formula & symmetry & theory & enthalpy of formation [eV/atom] & experiment \\
\hline
tetragonal CdP2 (cadmium diphosphide) & I4122 & HSE06 & -0.17 & - \\
trigonal Li2Y2MgHfZr3N8 & P3m1 & PBEsol & -1.62 & - \\
tetragonal Ag2ZnGeTe4 & I-4 & r2SCAN+rVV10 & -0.18 & - \\
orthorhombic titanium oxide (Ti5O) & Immm & r2SCAN & -0.94 & - \\
tetragonal BaGeSi & I41md & r2SCAN & -0.47 & - \\
tetragonal Cs4Rb4Po & I4/m & r2SCAN & -0.34 & - \\
tetragonal TmS2 (thulium disulfide) & P4/nmm & r2SCAN+rVV10 & -1.96 & - \\
trigonal tantalum nickel telluride (TaNi2Te2) & P-3m1 & r2SCAN & -0.21 & - \\
hexagonal potassium tin antimonide (KSnSb) & P63mc & r2SCAN & -0.41 & - \\
orthorhombic gadolinium ruthenium beryllium boride (GdRuBe2B2) & Pbam & r2SCAN & -0.33 & - \\
orthorhombic zinc tin nitride & Pna21 & r2SCAN & -0.08 & - \\
rhombohedral calcium phosphide (Ca2P) & R-3m & r2SCAN & -1.02 & - \\
hexagonal potassium niobium oxide (KNbO2) & P63/mmc & HSE06 & -2.15 & - \\
triclinic Mg3W3Si4O10S6F2 & P-1 & r2SCAN+rVV10 & -2.47 & - \\
cubic barium mercury titanium oxide (BaHg3Ti4O12) & Im-3 & r2SCAN & -2.41 & - \\
rhombohedral NaYSi2O & R-3m & r2SCAN & -1.42 & - \\
monoclinic Rb2SnSiTe4 & P21/c & r2SCAN+rVV10 & -0.67 & - \\
trigonal barium thorium phosphide (BaTh5P4) & P-3m1 & PBEsol & -1.12 & - \\
monoclinic InAsSe3 & C2/m & r2SCAN+rVV10 & -0.40 & - \\
rhombohedral SnSb2Te4 & R-3m & rev-vdW-DF2 & -0.17 & formation enthalpy -143.6 kJ/mol (298 K, EMF measurements) \\
Cs2TlNd3Te6 & C2/m & r2SCAN+rVV10 & -1.53 & - \\
trigonal platinum titanium oxide (Pt2TiO6) & P-31m & r2SCAN & -1.43 & - \\
orthorhombic Sm2GeO5 & Pnma & r2SCAN & -3.11 & - \\
Ta4FeP & P4/mcc & r2SCAN & -0.38 & - \\
tetragonal calcium lanthanum selenide (CaLaSe2) & P4/mmm & r2SCAN & -2.24 & - \\
Sr6Mg23Bi & Fm-3m & r2SCAN & -0.14 & - \\
trigonal magnesium gallium aluminum carbide (Mg2GaAl3C4) & P-3m1 & HSE06 & -0.02 & - \\
8H-silicon carbide & - & HSE06 & -0.27 & SiC (β, F-43m): formation enthalpy -65 kJ/mol (298.15 K) \\
tetragonal BeGeB2N4 & I-42m & r2SCAN & -0.86 & - \\
Nb2V3Ge & P63/mmc & r2SCAN & -0.28 & - \\
orthorhombic magnesium selenide (MgSe2) & Pnnm & r2SCAN & -0.95 & - \\
trigonal BeGaAsTe & P3m1 & HSEsol & -0.45 & - \\